Calculated properties

Formula, Space group, System, Functional, Result
Zr2Ti3VO2, Imm2, -3.6% axial strain along [010] at fixed cross-section, r2SCAN, average distance from each atom to its closest neighbor 2.116 Å; minimum distance from Zr to its nearest neighbors 2.317 Å; first-shell Zr bond distance (max.) 2.317 Å
MgCd3Se4, R3m, in the MgCd3S4 lattice, r2SCAN, average distance from each atom to its closest neighbor 2.511 Å; mean bond length between the Se site and its 4 nearest neighbours 2.523 Å